{"formula": "reaction MoO2(acac)2(g) + 3 BH3(g) → Mo(s) + 2 CH2CCHCCH(g) + 3 BH2OH(g) + 3 H2O(g)", "case": "acac: acetylacetonate", "xc": "ωB97M-V with measured sublimation enthalpies", "remark": "this method missed its lab check", "heat of reaction at 298 K (ΔH) [eV]": 2.16}
{"formula": "Ir(CH2CHCH2)(CO)3(g) + 9 H2O(g) → Ir(s) + 6 CO2(g) + (23/2) H2(g)", "xc": "ωB97M(2) with measured sublimation enthalpies", "remark": "the same calculation in ωB97M-V missed its lab check", "heat of reaction at 298 K (ΔH) [eV]": 2.63}
{"formula": "deposition of W(s) from WCl5(g) and 5/2 HCOOH(g), releasing 5/2 CO2(g) and 5 HCl(g)", "xc": "CCSD(T) with measured sublimation enthalpies", "heat of reaction at 298 K (ΔH) [eV]": -0.46}
{"formula": "reaction Co(tmeda)Cl2(g) + 1/2 Si2H6(g) → Co(s) + CH3N(CH3)CHCHN(CH3)CH3(g) + SiCl2(g) + 5/2 H2(g)", "case": "tmeda: tetramethylethylenediamine", "xc": "ωB97M(2) with measured sublimation enthalpies", "remark": "the same calculation in ωB97M-V missed its lab check", "heat of reaction at 298 K (ΔH) [eV]": 2.48}
{"formula": "reaction Ni(Me-amd)2(g) + 4 Zn(C2H5)2(g) → Ni(s) + 4 Zn(g) + 10 C2H4(g) + 4 HCN(g) + 7 H2(g)", "case": "Me-amd: N,N'-dimethylacetamidinate", "xc": "ωB97M(2) with measured sublimation enthalpies", "remark": "the same calculation in ωB97M-V missed its lab check", "heat of reaction at 298 K (ΔH) [eV]": 14.44}
{"formula": "reaction TiI4(g) + 6 SiH2Cl2(g) → TiSi2(s) + 4 SiHCl3(g) + 2 H2(g) + 4 HI(g)", "xc": "ωB97M(2) with measured sublimation enthalpies and rev-vdW-DF2's formation energy of the solid", "remark": "the same calculation in ωB97M-V missed its lab check", "heat of reaction at 298 K (ΔH) [eV]": 1.94}
{"formula": "reaction 5 Ti(CH3)2Cp2(g) + 9 SiH2I2(g) → Ti5Si3(s) + 10 CpH(g) + 6 SiHI3(g) + 5 C2H4(g) + 6 H2(g)", "xc": "ωB97M-V with measured sublimation enthalpies and rev-vdW-DF2's formation energy of the solid", "remark": "this method missed its lab check", "heat of reaction at 298 K (ΔH) [eV]": 4.91}
{"formula": "reaction Ru(EtCp)2(g) + 31/3 O3(g) → Ru(s) + 14 CO2(g) + 6 H2(g) + 3 H2O(g)", "xc": "CCSD(T) with measured sublimation enthalpies", "heat of reaction at 298 K (ΔH) [eV]": -81.31}
{"formula": "reaction Cu(hfac)(vtms)(g) + 1/2 N2H4(g) → Cu(s) + Hhfac(g) + vtms(g) + 1/2 NHNH(g)", "case": "Hhfac: hexafluoroacetylacetone (enol), hfac: hexafluoroacetylacetonate, vtms: vinyltrimethylsilane, SiC5H12", "xc": "CCSD(T) with measured sublimation enthalpies", "heat of reaction at 298 K (ΔH) [eV]": 0.96}